Computed values

Compound, System, Functional, Result
N2O adsorbed on the Ru(0001) surface precovered with 2.9 × 10^14 PF3/cm², periodic surface cell of 1.02 square nanometres, rev-vdW-DF2, closest N(ads)–Ru(surf) contact 1.99 Å; closest O(ads)–Ru(surf) contact 2.08 Å; N-N bond length of the adsorbed species 1.38 Å; N-O bond length of the adsorbed species 1.38 Å
adsorbed dimethylamine on an adsorbate-free RuO2(110) surface, 0.85 intact molecules per nm², vdW-DF2, shortest bond length between an N atom of the adsorbate and an Ru atom of the surface 2.25 Å